ordered BaTe0.25S0.75 [Pm-3m]; B1WC (remark: doubtful: it includes the strain energy of another functional's geometry); formation energy referenced to the Fm-3m phases of BaTe and BaS 77.27 meV atom⁻¹